Calculated properties

1. AlBAs$_2$ (space group P$\bar{4}$m2): r²SCAN (remark: doubtful: the cell and its end members may not have kept one structure) energy of mixing from BAs and AlAs in the F-43m structure 233.5 meV/atom